DFT results

crystal; space group; system; theory; remark; DD-RSH-CAM ionization potential of the most stable surface [eV]; electron affinity (EA) from the DD-RSH-CAM hybrid functional [eV]
Cs3SnF5; Ibam; (010) facet; DD-RSH-CAM, as a correction to r2SCAN; -; 5.96; 1.17
Cs3TlPb4O6; P2_1/m; (100) facet; DD-RSH-CAM, as a correction to r2SCAN; about 1.0 eV less on a face of like energy; 5.38; 1.14